First-principles data

crystal	space group	system	theory	net atomic charge of C from Bader analysis, defect charge state +1 [e]	net atomic charge of C from Bader analysis, defect charge state 0 [e]	net atomic charge of C from Bader analysis, defect charge state -1 [e]
indium aluminum phosphide (InAlP2)	P-4m2	C at the Al position (C(Al))	r²SCAN	-1.02	-1.49	-1.76